- La₃MgS (Pmmm): r2SCAN+rVV10 average DOS within approximately ±0.2 eV of the Fermi level 0.883 states/eV per atom
- AlMo₂Co₃ (P4/mmm), on the lattice of Ti3Mo2Al: WC average DOS within approximately ±0.2 eV of the Fermi level 1.076 states/eV per atom, spin polarization around the Fermi energy -17.52 %, largest local magnetic moment (spin contribution) 1.659 μ_B
- Al₅Co₂Ta (I4/mmm): GGA-PBEsol average DOS within approximately ±0.2 eV of the Fermi level 0.210 states/eV per atom, VRH shear modulus G 109.2 GPa, Hill-averaged Young's modulus 265.8 GPa, elastic tensor component C11 296.6 GPa, elastic tensor component C12 85.06 GPa, elastic tensor component C13 98.23 GPa
- AlPtLaGe (Cmcm), +2% uniaxial strain along [010]: TM average DOS within approximately ±0.2 eV of the Fermi level 0.601 states/eV per atom
- A15 columbium: r²SCAN average DOS within approximately ±0.2 eV of the Fermi level 1.390 states/eV per atom, VRH shear modulus G 7.64 GPa, Hill-averaged Young's modulus 22.57 GPa, elastic tensor component C11 178.4 GPa, elastic tensor component C12 167.6 GPa, elastic tensor component C44 9.66 GPa [expt.: Nb (bcc, Im-3m): shear modulus = 37.5 GPa (polycrystal, 298 K, commercial purity), Young's modulus = 105 GPa (298 K)]
- tin ditelluride (P6₃mc), -1.5% uniaxial strain along [0001]: rMS-RPBEl average DOS within approximately ±0.2 eV of the Fermi level 0.422 states/eV per atom
- monostrontium ruthenate (P6₃mc): vdW-DF3-opt2 average DOS within approximately ±0.2 eV of the Fermi level 0.670 states/eV per atom
- Ru₂Cr₂Ti₂ZrHf (P4̄m2): rVV10 average DOS within approximately ±0.2 eV of the Fermi level 1.032 states/eV per atom, spin polarization around the Fermi energy -54.57 %, largest local magnetic moment (spin contribution) 1.426 μ_B
- 1T-titanium(IV) selenide, +1.5% uniaxial strain along [1-100], other dimensions held: vdW-DF average DOS within approximately ±0.2 eV of the Fermi level 0.270 states/eV per atom, Fermi velocity averaged over the Fermi surface 2.507 10⁵ m/s, energy relative to the unstrained structure 1.734 meV atom⁻¹, uniaxial stress (tension positive) 1.510 GPa
- Cu₃Pd₂Ni₂Re (P4mm): WC average DOS within approximately ±0.2 eV of the Fermi level 0.891 states/eV per atom, spin polarization around the Fermi energy 1.10 %, largest local magnetic moment (spin contribution) 0.531 μ_B
- Ni₂RhCo₃ (P3m1): N12 average DOS within approximately ±0.2 eV of the Fermi level 1.346 states/eV per atom, spin polarization around the Fermi energy -46.60 %, largest local magnetic moment (spin contribution) 1.668 μ_B
- AgIn8 (I4/mmm), at 4 GPa: GGA-PBEsol average DOS within approximately ±0.2 eV of the Fermi level 0.405 states/eV per atom